rev-vdW-DF2//r2SCAN+rVV10 gives a neutral Pb atom on Si's site in H-covered Si(111) (1.15 nm² cell) (remark: r2SCAN+rVV10 missed its lab check) a segregation energy from the eighth atomic layer to the top atomic layer (negative if favourable) of 0.14 eV, a layer-8-to-layer-2 segregation energy, negative if favored of -0.08 eV, an energy of the substituent in layer 3 relative to layer 8 (negative if favourable) of -0.14 eV and a segregation energy from the eighth atomic layer to the fourth atomic layer (negative if favourable) of -0.03 eV.